Calculated properties

A15 Nb3Sb by DFT (PBEsol) -> crystal density 9.260 g/cm³, mean nearest-neighbour (NN) spacing 2.696 Å, unit-cell parameter a 5.237 Å, ⟨d_NN⟩ (Sb site, 12-fold coordination) 2.928 Å; vs expt.: density 9.126 g/cm³ (β-W), a = 5.264 Å (β-W)
CaNiCl3 in #221 by DFT (PBEsol) -> crystal density 3.486 g/cm³, mean nearest-neighbour (NN) spacing 2.494 Å, unit-cell parameter a 4.606 Å, ⟨d_NN⟩ (Cl site, 2-fold coordination) 2.303 Å
ordered Mg0.5Cd0.5Se in #156 by DFT (PBEsol) -> crystal density 4.497 g/cm³, mean nearest-neighbour (NN) spacing 2.592 Å, unit-cell parameter a 4.265 Å, lattice parameter c 6.906 Å, ⟨d_NN⟩ (Cd site, 4-fold coordination) 2.631 Å
A15 V3Si in Pm-3n by DFT (PBEsol) -> crystal density 5.985 g/cm³, mean nearest-neighbour (NN) spacing 2.392 Å, unit-cell parameter a 4.648 Å, ⟨d_NN⟩ (Si site, 12-fold coordination) 2.598 Å; vs expt.: density 5.74 g/cm³ (cubic), a = 4.719 Å (cubic, single crystal, 80 K, plastically deformed under 10%, 24.9 at% Si, Kossel X-ray diffraction)
fluorite-type PtGa2 in #225 by DFT (PBEsol) -> crystal density 10.72 g/cm³, mean nearest-neighbour (NN) spacing 2.563 Å, unit-cell parameter a 5.919 Å, ⟨d_NN⟩ (Ga site, 4-fold coordination) 2.563 Å; vs expt.: a = 5.91 Å (C1 (fluorite or antifluorite type))
RbIn in #227 by DFT (PBEsol) -> crystal density 4.923 g/cm³, mean nearest-neighbour (NN) spacing 3.527 Å, unit-cell parameter a 8.146 Å, ⟨d_NN⟩ (Rb site, 8-fold coordination) 3.527 Å
B1 hafnium(IV) carbide, under biaxial strain of -0.5% in the (110) plane by DFT (PBEsol) -> crystal density 13.04 g/cm³, mean nearest-neighbour (NN) spacing 2.292 Å, smallest first-neighbour distance of carbon 2.292 Å, d_max from C to its first coordination shell 2.301 Å, ε_⊥ (normal to the (110) plane) 0.258 %; vs expt.: unstrained HfC (cubic, Fm-3m): density 12.3 g/cm³ (293 K)
antifluorite dimagnesium stannide in #225, under biaxial strain of +1.5% in the (001) plane by DFT (PBEsol) -> crystal density 3.553 g/cm³, mean nearest-neighbour (NN) spacing 2.940 Å, smallest first-neighbour distance of tin 2.940 Å, d_max from Sn to its first coordination shell 2.940 Å, ε_⊥ (normal to the (001) plane) -1.123 %; vs expt.: unstrained Mg2Sn (antifluorite, Fm-3m): density 3.53 g/cm³
Li in Im-3m, -1.6% biaxial strain in the (001) plane by DFT (PBEsol) -> crystal density 0.570 g/cm³, mean nearest-neighbour (NN) spacing 2.975 Å, smallest first-neighbour distance of lithium 2.975 Å, d_max from Li to its first coordination shell 2.975 Å, ε_⊥ (normal to the (001) plane) 3.182 %; vs expt.: unstrained Li (Im-3m): density 0.534 g/cm³ (specific gravity)
In3W in #225 by DFT (r2SCAN) -> crystal density 10.43 g/cm³, mean nearest-neighbour (NN) spacing 3.011 Å, unit-cell parameter a 6.955 Å, average distance from W to its 8 nearest neighbors 3.011 Å, average distance from In to its 8 nearest neighbors 3.011 Å
TiWGe4 in #123 by DFT (PBEsol) -> crystal density 9.514 g/cm³, mean nearest-neighbour (NN) spacing 2.707 Å, unit-cell parameter a 3.299 Å, lattice parameter c 8.373 Å, ⟨d_NN⟩ (Ti site, 10-fold coordination) 2.735 Å
PbTiSe3 in #99 by DFT (r2SCAN) -> crystal density 5.733 g/cm³, mean nearest-neighbour (NN) spacing 2.527 Å, unit-cell parameter a 4.897 Å, lattice parameter c 5.941 Å, mean first-shell distance ⟨R⟩ for the Se site 2.510 Å